Relaxed structures from a DFT study of these cases:
- Sn on Ga's site with added H near the interface of amorphous Al2O3 on amorphous InGaZnO4
- Sn on Ga's site near the interface of amorphous Al2O3 on amorphous InGaZnO4

They can include metastable forms and reference structures, such as a clean host or a free molecule. Learned potentials proposed many of the starting structures, and made any amorphous part.

A periodic cell (Al52Ga19HIn20O158SnZn20, charge +1, net moment 1 μB), relaxed in r2SCAN:
271
Lattice="11 0 0 0 11 0 0 0 25.6374" pbc="T T T"
Zn 7.624 0.276 0.088
Ga 8.344 3.776 0.226
O 7.638 9.427 0.334
O 0.425 9.921 0.259
Zn 3.456 0.41 0.492
In 2.629 3.943 0.537
O 9.559 0.505 0.691
O 5.745 7.188 0.705
O 9.037 5.309 1.012
O 5.865 3.182 1.128
Ga 5.744 5.299 1.094
In 0.013 6.117 1.125
In 3.623 7.489 1.103
O 1.455 7.681 1.11
H 9.29 1.359 1.187
In 9.522 9.13 1.177
O 3.895 5.364 1.326
O 9.06 2.733 1.638
O 3.442 9.825 1.645
O 3.24 2.085 1.693
Zn 10.976 2.846 1.719
Zn 1.546 9.577 1.861
O 1.027 4.398 2.147
O 0.725 1.088 2.357
Sn 5.379 1.725 2.359
O 9.757 7.385 2.524
O 6.453 5.505 2.873
Zn 8.52 5.673 2.906
O 9.054 10.148 2.973
O 4.312 7.627 3.137
O 7.163 1.424 3.266
Ga 2.312 1.672 3.285
Ga 10.499 0.17 3.404
Zn 8.612 2.656 3.557
O 0.592 9.569 3.556
O 1.179 6.625 3.704
In 4.189 9.735 3.653
O 4.645 2.595 3.976
Zn 5.077 4.559 3.999
Ga 1.415 4.781 3.957
Ga 10.817 7.843 3.973
O 9.199 4.335 4.235
O 6.126 9.387 4.234
O 2.888 0.26 4.294
In 6.128 7.283 4.274
O 1.592 2.917 4.398
Zn 2.981 6.971 4.408
In 7.651 10.758 4.463
O 3.265 5.047 4.578
O 9.913 1.375 4.666
O 7.983 6.871 5.081
Zn 1.622 9.962 5.177
O 3.063 8.704 5.253
O 6.264 4.046 5.521
Ga 5.591 2.307 5.599
Zn 10.982 2.869 5.643
O 0.805 4.817 5.848
O 10.73 8.033 5.765
O 6.664 0.905 5.994
In 8.271 4.929 5.991
O 8.853 10.074 5.993
O 5.112 6.742 6.095
In 2.724 3.887 6.337
O 4.056 2.191 6.635
Zn 0.353 6.445 6.745
In 8.767 8.14 6.769
O 0.942 10.637 6.84
In 9.914 0.48 7.071
Zn 2.694 0.805 7.126
In 4.026 8.197 7.061
O 1.4 2.436 7.183
O 9.659 2.611 7.158
Zn 5.626 5.334 7.41
O 9.47 6.173 7.405
O 4.232 10.31 7.395
O 1.831 7.548 7.646
O 7.396 4.456 7.845
O 6.971 8.732 7.821
In 6.409 10.798 7.777
Ga 0.875 9.13 7.947
O 3.952 4.436 7.956
O 8.357 0.392 8.522
O 10.149 8.855 8.528
O 6.002 1.871 8.643
In 8.002 2.583 8.603
Ga 4.324 2.673 8.558
In 0.205 3.079 8.802
O 3.28 1.112 9.117
Zn 8.536 5.532 9.057
O 4.206 8.268 9.164
O 10.851 1.011 9.305
O 5.884 6.078 9.298
Ga 3.87 10.165 9.309
O 1.95 9.689 9.4
Zn 2.25 7.519 9.63
O 9.43 3.851 9.699
In 6.323 8.118 9.713
O 5.663 10.395 9.943
Zn 1.562 0.503 9.99
O 1.638 3.918 10.023
O 8.305 7.084 10.248
Ga 9.976 7.944 10.16
O 4.482 3.387 10.384
Ga 4.69 5.25 10.391
O 0.464 6.94 10.442
In 9.31 0.221 10.506
Zn 5.97 1.361 10.575
O 7.887 1.772 10.722
O 3.178 6.34 10.821
Ga 2.818 3.007 11.192
O 9.723 9.376 11.347
O 2.068 1.397 11.586
In 9.134 3.07 11.75
In 1.193 5.345 11.65
O 3.441 9.334 11.786
Zn 7.492 6.384 12.016
Ga 4.235 7.48 11.989
O 5.946 8.415 12.007
O 5.412 5.889 12.056
O 5.157 1.221 12.286
O 10.965 3.674 12.32
Zn 5.078 10.302 12.318
O 10.058 1.017 12.471
O 8.102 4.674 12.492
O 2.792 4.173 12.59
Ga 0.86 1.268 12.933
Ga 9.816 8.957 13.168
O 8.333 7.774 13.297
Ga 2.306 9.126 13.258
O 0.56 8.299 13.417
Zn 4.33 4.844 13.454
O 3.234 7.364 13.5
Ga 5.955 2.019 13.689
O 0.561 5.645 13.671
O 7.823 2.213 13.772
Ga 6.717 8.461 13.83
O 1.527 10.774 13.791
O 5.87 3.818 14.037
Al 0.047 4.022 14.117
Al 7.717 4.103 14.111
O 6.296 10.224 14.057
O 0.758 2.381 14.355
Al 0.655 7.03 14.669
O 9.535 10 14.651
In 9.324 1.106 14.801
O 9.405 3.858 14.882
O 3.143 9.289 15.045
O 7.434 5.621 15.075
O 5.716 7.639 15.24
O 4.119 5.724 15.325
Al 3.646 7.555 15.308
O 5.332 1.467 15.381
Al 1.954 10.496 15.519
O 10.232 7.296 15.656
Al 6.199 10.953 15.667
O 3.061 3.412 15.757
O 1.988 6.818 15.757
Al 5.801 5.75 15.858
O 0.685 4.278 16.004
Al 2.463 5.074 16.049
Al 8.664 6.535 16.017
Al 1.391 2.531 16.058
O 7.829 0.361 16.226
Al 9.852 9.031 16.189
O 2.245 1.017 16.261
O 8.168 8.273 16.321
O 0.546 9.699 16.294
Al 4.595 2.796 16.375
O 10.5 1.909 16.526
Al 9.767 3.606 16.687
O 5.717 4.149 16.787
O 5.554 9.78 16.795
Al 6.521 8.248 16.943
O 8.916 5.205 17.203
O 8.044 2.874 17.256
O 3.963 7.707 17.282
O 6.616 6.427 17.406
Al 7.251 4.399 17.636
O 2.786 10.225 17.711
Al 7.877 1.211 17.771
O 2.534 5.231 17.826
Al 4.218 9.345 17.848
O 4.28 1.978 17.897
O 1.543 2.618 18.015
Al 1.058 9.636 17.988
Al 2.642 1.087 18.098
Al 2.722 6.908 18.297
O 10.139 9.131 18.337
O 10.323 3.562 18.486
O 1.371 8.007 18.514
O 6.469 0.585 18.644
Al 10.872 1.821 18.582
Al 1.16 4.338 18.613
O 0.872 0.238 18.746
O 9.306 0.851 18.732
O 6.78 8.556 18.715
O 0.131 5.798 18.808
Al 9.474 5.11 19.177
Al 7.22 6.841 19.159
Al 10.717 7.482 19.206
O 7.48 4.806 19.349
O 8.963 6.901 19.326
Al 5.093 1.571 19.441
Al 9.469 10.305 19.548
O 4.585 9.391 19.631
Al 6.398 10.024 19.784
O 3.323 0.937 19.877
O 3.434 6.796 19.927
O 1.868 4.285 20.32
O 5.943 6.447 20.344
O 0.451 1.929 20.387
O 5.943 2.876 20.411
O 8.019 10.224 20.494
Al 1.027 0.208 20.606
Al 4.845 7.816 20.727
Al 6.147 4.686 20.777
O 2.126 9.757 20.784
O 5.57 0.417 20.876
O 9.824 4.777 20.904
O 0.165 7.506 20.934
O 10.517 10.296 20.917
Al 3.779 10.524 20.928
Al 2.948 5.513 21.035
Al 1.291 3.014 21.428
O 6.208 8.834 21.459
O 4.374 4.632 21.637
Al 1.717 8.19 21.725
Al 6.572 1.743 21.755
Al 0.085 5.841 21.786
O 3.643 8.247 22.021
O 8.238 2.438 22.093
Al 7.616 9.646 22.115
O 1.839 6.302 22.159
Al 8.893 4.314 22.336
O 7.194 4.928 22.288
O 1.052 0.438 22.404
O 2.693 2.478 22.458
O 0.452 3.96 22.63
Al 10.643 10.2 22.694
O 3.884 10.948 22.766
Al 4.12 3.411 22.897
O 9.09 9.071 22.927
O 7.02 0.131 23.024
O 9.799 5.997 23.05
O 5.602 2.449 23.092
Al 2.457 0.874 23.248
O 0.804 8.866 23.233
Al 8.76 1.812 23.645
Al 4.189 7.941 23.647
Al 6.601 5.797 23.72
O 5.041 6.457 23.668
Al 5.372 10.844 23.739
O 9.991 0.542 23.824
Al 9.308 7.499 23.78
O 9.33 3.586 24.099
O 7.613 7.187 24.223
Al 0.127 3.862 24.324
O 5.421 9.146 24.274
O 4.043 3.472 24.675
O 2.889 8.123 24.789
O 2.021 0.628 24.9
O 7.557 2.049 24.993
Al 5.721 2.671 24.966
Al 1.096 8.423 24.987
O 6.713 4.622 25.097
O 5.217 0.837 25.231
O 1.049 5.057 25.203
O 10.32 7.711 25.231
Al 0.175 0.672 25.325
Al 6.594 8.227 25.251
O 0.376 2.487 25.422

A periodic cell (Al52Ga19HIn20O158SnZn20, charge +2), relaxed in r2SCAN:
271
Lattice="11 0 0 0 11 0 0 0 25.6374" pbc="T T T"
Ga 8.333 3.765 0.128
O 7.676 9.459 0.182
O 0.337 9.868 0.289
Zn 3.368 0.314 0.464
In 2.629 4.053 0.47
Zn 7.482 0.301 0.709
O 5.774 7.252 0.703
O 9.02 5.292 0.927
O 9.578 0.541 0.978
O 5.809 3.281 1.118
Ga 5.757 5.367 1.062
In 0.02 6.057 1.071
O 1.467 7.634 1.076
In 3.66 7.555 1.112
In 9.433 8.892 1.071
H 9.262 1.525 1.238
O 3.906 5.424 1.299
O 9.01 2.788 1.654
Zn 0.001 2.852 1.659
O 3.227 1.975 1.804
Zn 1.526 9.508 1.848
O 3.425 9.859 1.75
O 1.095 4.375 2.102
O 0.701 1.077 2.306
Sn 5.191 1.862 2.259
O 6.558 0.504 2.45
O 9.784 7.246 2.474
Zn 8.486 5.688 2.802
Ga 10.238 0.076 2.926
O 6.465 5.558 2.854
O 8.891 9.789 2.894
O 4.338 7.655 3.161
Ga 2.144 1.583 3.356
O 0.473 9.58 3.451
Zn 8.979 2.831 3.591
O 1.178 6.599 3.695
In 4.153 9.748 3.78
Ga 10.789 7.82 3.912
O 4.869 2.627 3.995
Zn 5.139 4.622 4.023
Ga 1.418 4.762 3.951
O 9.389 1.134 4.193
O 9.282 4.532 4.226
In 6.143 7.337 4.314
O 2.834 0.286 4.427
O 1.353 2.893 4.363
Zn 2.987 6.943 4.379
In 7.655 10.749 4.36
O 3.278 4.984 4.545
O 6.039 9.419 4.521
O 7.99 6.955 5.12
Zn 1.425 9.866 5.134
O 2.957 8.68 5.245
O 6.325 4.149 5.551
Ga 5.675 2.409 5.681
O 10.773 8.109 5.702
O 6.73 0.971 5.869
Zn 0.124 3.008 5.878
O 0.916 4.899 5.899
In 8.311 5.032 5.992
O 8.793 10.124 6.031
O 5.069 6.718 6.085
In 2.823 4.067 6.461
O 4.096 2.309 6.623
Zn 0.403 6.545 6.742
In 8.803 8.19 6.768
O 0.99 10.677 6.834
Zn 2.781 0.84 7.003
O 9.707 2.501 7.047
In 4.033 8.234 7.019
In 9.955 0.389 7.175
O 1.523 2.55 7.269
O 4.296 10.351 7.306
O 9.537 6.235 7.394
Zn 5.717 5.413 7.463
O 1.869 7.592 7.656
In 6.499 10.797 7.661
O 7.008 8.733 7.818
O 7.493 4.486 7.852
Ga 0.957 9.189 7.984
O 4.064 4.497 8.06
O 10.216 8.922 8.526
O 8.381 0.405 8.558
O 6.063 1.885 8.565
In 8.068 2.595 8.585
Ga 4.381 2.687 8.591
In 0.317 3.064 8.916
O 3.335 1.125 9.068
Zn 8.629 5.563 9.064
O 4.252 8.307 9.111
Ga 3.952 10.216 9.226
O 10.908 1 9.317
O 5.968 6.116 9.332
O 2.038 9.728 9.407
Zn 2.328 7.56 9.646
O 9.512 3.843 9.657
In 6.361 8.17 9.725
O 5.727 10.42 9.87
Zn 1.648 0.521 10.01
O 1.748 3.955 10.066
O 8.381 7.108 10.242
Ga 10.042 7.978 10.163
O 4.563 3.386 10.415
Ga 4.753 5.264 10.396
O 0.535 6.977 10.441
In 9.347 0.246 10.544
Zn 6.037 1.33 10.54
O 7.928 1.816 10.702
O 3.245 6.36 10.818
Ga 2.904 3.03 11.251
O 9.77 9.396 11.358
O 2.115 1.427 11.6
In 1.257 5.385 11.68
In 9.166 3.089 11.763
O 3.457 9.329 11.816
Zn 7.533 6.404 12.007
Ga 4.275 7.493 12.011
O 5.971 8.449 11.993
O 5.462 5.911 12.068
O 5.2 1.225 12.255
O 0 3.708 12.304
Zn 5.057 10.32 12.369
O 10.092 1.047 12.457
O 8.129 4.689 12.486
O 2.839 4.204 12.628
Ga 0.893 1.271 12.942
Ga 9.833 8.961 13.18
O 8.346 7.79 13.291
Ga 2.313 9.111 13.273
O 0.569 8.293 13.437
Zn 4.376 4.887 13.476
O 3.255 7.347 13.509
Ga 5.975 2.026 13.676
O 0.588 5.652 13.688
O 7.846 2.216 13.757
Ga 6.73 8.467 13.837
O 1.534 10.768 13.793
O 5.896 3.822 14.03
Al 0.062 4.03 14.115
Al 7.733 4.117 14.107
O 6.285 10.225 14.065
O 0.778 2.395 14.35
Al 0.655 7.031 14.698
O 9.537 10.009 14.656
In 9.316 1.11 14.823
O 9.416 3.861 14.876
O 7.441 5.628 15.078
O 3.141 9.281 15.055
O 5.719 7.646 15.242
O 4.128 5.724 15.348
Al 3.653 7.551 15.322
O 5.331 1.474 15.363
Al 1.95 10.487 15.529
O 10.225 7.295 15.674
Al 6.183 10.956 15.672
O 3.059 3.412 15.765
O 1.994 6.817 15.776
Al 5.811 5.753 15.87
O 0.682 4.275 16.018
Al 8.656 6.538 16.04
Al 1.396 2.53 16.06
Al 2.466 5.072 16.062
O 7.814 0.355 16.233
Al 9.845 9.033 16.199
O 2.241 1.011 16.263
O 8.162 8.283 16.324
O 0.541 9.69 16.302
Al 4.594 2.795 16.371
O 10.501 1.902 16.52
Al 9.778 3.607 16.685
O 5.721 4.144 16.786
O 5.543 9.786 16.806
Al 6.516 8.257 16.95
O 8.911 5.194 17.21
O 8.047 2.86 17.254
O 3.965 7.702 17.3
O 6.621 6.435 17.407
Al 7.252 4.379 17.635
O 2.775 10.216 17.717
Al 7.867 1.202 17.778
O 2.528 5.224 17.84
O 4.274 1.965 17.886
Al 4.21 9.343 17.86
O 1.538 2.605 18.021
Al 1.048 9.623 17.997
Al 2.633 1.076 18.101
Al 2.718 6.901 18.309
O 10.128 9.117 18.345
O 10.32 3.549 18.484
O 1.364 7.998 18.535
Al 10.864 1.806 18.58
Al 1.155 4.325 18.62
O 6.46 0.584 18.664
O 9.297 0.834 18.732
O 6.772 8.557 18.727
O 0.86 0.222 18.758
O 0.123 5.781 18.836
Al 9.462 5.089 19.188
Al 7.209 6.836 19.161
Al 10.704 7.467 19.218
O 7.453 4.794 19.347
O 8.951 6.883 19.335
Al 5.07 1.56 19.433
O 4.573 9.391 19.647
Al 9.45 10.288 19.554
Al 6.384 10.02 19.795
O 3.33 0.929 19.879
O 3.424 6.785 19.945
O 1.864 4.265 20.329
O 0.432 1.912 20.387
O 5.901 2.879 20.406
O 5.934 6.451 20.355
O 8.001 10.223 20.508
Al 0.984 0.195 20.624
Al 4.828 7.815 20.736
Al 6.132 4.688 20.764
O 2.105 9.773 20.817
O 5.562 0.411 20.904
O 9.783 4.721 20.908
O 0.142 7.485 20.947
O 10.488 10.274 20.933
Al 3.765 10.523 20.954
Al 2.932 5.5 21.051
Al 1.271 2.993 21.425
O 6.188 8.837 21.485
Al 6.535 1.76 21.714
O 4.361 4.623 21.667
Al 1.692 8.173 21.725
Al 0.058 5.795 21.783
O 3.617 8.26 22.019
O 8.192 2.367 22.131
Al 7.604 9.634 22.125
O 1.817 6.285 22.169
Al 8.861 4.207 22.344
O 7.166 4.881 22.278
O 0.978 0.444 22.435
O 2.661 2.448 22.471
O 0.422 3.929 22.616
Al 10.611 10.172 22.716
O 3.871 10.966 22.809
Al 4.093 3.371 22.886
O 9.078 9.03 22.902
O 9.782 5.948 23.039
O 7.082 0.17 23.07
O 5.566 2.375 23.114
O 0.796 8.855 23.239
Al 2.403 0.846 23.265
Al 4.187 8.019 23.642
Al 8.493 1.498 23.661
Al 6.578 5.802 23.678
O 5.043 6.533 23.691
Al 9.298 7.453 23.728
Al 5.38 10.942 23.791
O 9.906 0.433 23.93
O 9.265 3.55 24.092
O 7.606 7.171 24.195
Al 0.048 3.797 24.292
O 5.419 9.22 24.261
O 4.023 3.48 24.666
O 2.909 8.225 24.815
O 1.943 0.581 24.916
Al 5.716 2.703 24.973
Al 1.091 8.415 24.977
O 7.503 1.982 25.113
O 6.669 4.617 25.051
O 1.006 5.004 25.145
O 10.334 7.632 25.179
Al 6.595 8.259 25.183
O 5.125 0.89 25.327
Al 0.096 0.625 25.365
O 0.3 2.44 25.408

A periodic cell (Al52Ga19HIn20O158SnZn20), relaxed in r2SCAN:
271
Lattice="11 0 0 0 11 0 0 0 25.6374" pbc="T T T"
Zn 7.434 0.296 0.207
Ga 8.302 3.739 0.273
O 0.413 9.932 0.256
O 7.596 9.429 0.352
Zn 3.451 0.482 0.518
O 9.504 0.485 0.612
In 2.609 3.942 0.554
O 5.711 7.166 0.663
O 9.024 5.284 1.025
Ga 5.721 5.276 1.096
In 10.987 6.134 1.125
In 3.604 7.502 1.102
O 1.436 7.694 1.112
H 9.274 1.288 1.184
O 5.88 3.177 1.159
In 9.495 9.214 1.187
O 3.872 5.373 1.343
O 3.151 2.142 1.621
O 3.407 9.832 1.611
O 9.026 2.686 1.691
Zn 10.962 2.833 1.727
Zn 1.524 9.613 1.872
O 0.96 4.425 2.166
O 0.72 1.109 2.393
Sn 5.537 1.601 2.384
O 9.72 7.452 2.518
O 6.445 5.539 2.868
Zn 8.498 5.713 2.896
O 8.984 10.339 2.947
O 4.327 7.676 3.118
Ga 2.392 1.736 3.271
Ga 10.505 0.218 3.454
Zn 8.708 2.742 3.633
O 0.538 9.586 3.559
In 4.23 9.802 3.592
O 1.166 6.653 3.703
O 7.104 1.751 3.752
O 4.58 2.573 3.895
Zn 5.052 4.522 3.921
Ga 1.401 4.809 3.959
Ga 10.798 7.853 3.978
O 9.274 4.45 4.244
O 2.877 0.274 4.269
In 6.109 7.303 4.283
O 6.139 9.415 4.265
O 1.635 2.951 4.401
Zn 2.98 7.013 4.372
O 3.269 5.092 4.546
In 7.629 10.825 4.524
O 9.993 1.402 4.765
O 7.969 6.913 5.094
Zn 1.637 9.986 5.15
O 3.079 8.735 5.228
Ga 5.686 2.291 5.459
O 6.23 4.093 5.501
Zn 0.06 2.888 5.682
O 10.734 8.026 5.774
O 0.848 4.827 5.871
In 8.258 4.968 5.973
O 8.902 10.073 5.963
O 6.665 0.89 6.118
O 5.12 6.768 6.112
In 2.792 3.877 6.283
O 4.138 2.199 6.588
Zn 0.357 6.444 6.748
In 8.776 8.159 6.771
O 0.961 10.646 6.833
In 9.934 0.504 7.032
In 4.003 8.208 7.047
Zn 2.757 0.817 7.085
O 1.462 2.444 7.19
O 9.706 2.633 7.188
Zn 5.629 5.305 7.36
O 9.467 6.188 7.412
O 4.227 10.307 7.414
O 1.837 7.562 7.649
O 7.408 4.439 7.822
O 7.008 8.753 7.861
Ga 0.883 9.147 7.941
In 6.407 10.801 7.85
O 3.96 4.434 7.959
O 8.396 0.395 8.522
Ga 4.352 2.666 8.517
O 10.165 8.86 8.538
In 8.023 2.576 8.591
O 6.024 1.879 8.695
In 0.228 3.089 8.791
Zn 8.529 5.525 9.043
O 3.301 1.121 9.109
O 4.217 8.262 9.164
O 10.872 1.033 9.328
O 5.904 6.057 9.277
Ga 3.867 10.159 9.317
O 1.954 9.691 9.41
Zn 2.253 7.522 9.627
O 9.438 3.857 9.702
In 6.326 8.089 9.708
Zn 1.586 0.523 9.97
O 1.644 3.924 10.03
O 5.648 10.4 9.99
Ga 9.982 7.937 10.155
O 8.315 7.07 10.255
O 4.491 3.381 10.379
Ga 4.691 5.242 10.357
In 9.33 0.216 10.496
O 0.474 6.941 10.453
Zn 5.965 1.419 10.605
O 7.903 1.76 10.735
O 3.185 6.332 10.809
Ga 2.831 3.005 11.183
O 9.724 9.368 11.348
O 2.086 1.394 11.588
In 1.201 5.34 11.649
In 9.149 3.071 11.733
O 3.45 9.318 11.786
O 5.417 5.876 12.036
Zn 7.497 6.368 12.009
Ga 4.239 7.466 11.981
O 5.954 8.397 12.006
O 5.152 1.218 12.304
O 10.974 3.665 12.322
Zn 5.108 10.294 12.262
O 10.068 1.006 12.494
O 8.105 4.659 12.493
O 2.796 4.165 12.59
Ga 0.875 1.263 12.93
Ga 9.82 8.945 13.164
O 8.339 7.759 13.3
Ga 2.317 9.118 13.255
Zn 4.341 4.838 13.436
O 0.568 8.293 13.421
O 3.242 7.349 13.496
Ga 5.955 2.01 13.703
O 0.562 5.638 13.67
O 7.82 2.203 13.788
Ga 6.72 8.45 13.824
O 1.54 10.766 13.792
O 5.872 3.812 14.043
Al 0.055 4.013 14.116
Al 7.724 4.088 14.111
O 6.307 10.213 14.05
O 0.775 2.376 14.354
Al 0.659 7.022 14.668
O 9.539 9.982 14.652
In 9.332 1.088 14.786
O 9.412 3.85 14.879
O 3.146 9.273 15.046
O 7.438 5.606 15.074
O 5.719 7.624 15.235
O 4.121 5.709 15.323
Al 3.651 7.539 15.303
O 5.335 1.452 15.392
Al 1.96 10.482 15.521
O 10.237 7.283 15.658
Al 6.206 10.936 15.661
O 3.064 3.4 15.763
O 1.992 6.804 15.754
Al 5.804 5.731 15.852
O 0.69 4.269 16.002
Al 2.466 5.061 16.05
Al 8.668 6.521 16.013
Al 1.394 2.521 16.057
O 7.835 0.345 16.222
Al 9.854 9.018 16.191
O 2.247 1.006 16.261
O 8.17 8.257 16.319
O 0.55 9.685 16.292
Al 4.595 2.783 16.381
O 10.502 1.898 16.519
Al 9.766 3.594 16.684
O 5.717 4.135 16.789
O 5.554 9.763 16.786
Al 6.522 8.231 16.937
O 8.916 5.192 17.199
O 8.043 2.862 17.251
O 3.964 7.691 17.28
O 6.614 6.412 17.402
Al 7.252 4.388 17.635
O 2.787 10.209 17.704
Al 7.875 1.197 17.764
O 2.531 5.219 17.827
Al 4.221 9.33 17.842
O 4.276 1.967 17.902
O 1.541 2.609 18.012
Al 1.06 9.621 17.987
Al 2.639 1.074 18.098
Al 2.723 6.895 18.296
O 10.137 9.119 18.33
O 10.318 3.549 18.483
O 1.367 7.989 18.505
O 6.466 0.57 18.633
Al 10.87 1.81 18.579
Al 1.156 4.325 18.616
O 0.872 0.228 18.733
O 9.305 0.839 18.723
O 6.778 8.543 18.708
O 0.124 5.783 18.808
Al 9.468 5.095 19.186
Al 7.216 6.828 19.156
Al 10.714 7.466 19.206
O 7.481 4.795 19.346
O 8.96 6.89 19.323
Al 5.093 1.557 19.443
Al 9.465 10.293 19.541
O 4.582 9.374 19.624
Al 6.393 10.009 19.782
O 3.311 0.918 19.872
O 3.429 6.782 19.927
O 1.854 4.271 20.323
O 5.939 6.434 20.336
O 0.448 1.92 20.378
O 5.949 2.862 20.403
O 8.017 10.212 20.485
Al 1.03 0.198 20.593
Al 4.842 7.8 20.732
Al 6.141 4.673 20.782
O 2.114 9.733 20.759
O 5.564 0.405 20.864
O 9.813 4.764 20.912
O 0.159 7.491 20.932
O 10.518 10.287 20.904
Al 3.765 10.501 20.919
Al 2.938 5.498 21.033
Al 1.276 2.999 21.438
O 6.207 8.826 21.446
O 4.366 4.616 21.618
Al 1.707 8.18 21.727
Al 6.566 1.734 21.764
Al 0.074 5.827 21.799
O 3.633 8.247 22.013
O 8.233 2.42 22.109
Al 7.611 9.641 22.111
O 1.833 6.29 22.157
Al 8.884 4.285 22.35
O 7.193 4.92 22.283
O 1.065 0.429 22.38
O 2.689 2.479 22.458
O 0.433 3.945 22.639
Al 10.642 10.197 22.682
O 3.87 10.934 22.74
Al 4.115 3.416 22.902
O 9.085 9.064 22.916
O 7.005 0.129 23.003
O 5.598 2.464 23.083
O 9.794 5.993 23.058
Al 2.457 0.87 23.244
O 0.798 8.864 23.228
O 5.038 6.446 23.608
Al 4.177 7.924 23.642
Al 8.736 1.785 23.675
Al 6.597 5.789 23.72
Al 5.354 10.83 23.714
O 10.002 0.542 23.786
Al 9.3 7.497 23.786
O 9.302 3.575 24.112
O 7.602 7.187 24.219
Al 0.096 3.856 24.339
O 5.411 9.133 24.254
O 4.039 3.498 24.673
O 2.869 8.095 24.773
O 2.007 0.627 24.885
O 7.53 2.043 25.014
Al 5.698 2.68 24.981
Al 1.081 8.427 24.996
O 6.696 4.617 25.092
O 5.191 0.839 25.17
O 1.026 5.048 25.211
O 10.304 7.724 25.235
Al 6.58 8.223 25.25
Al 0.162 0.671 25.299
O 0.332 2.477 25.427
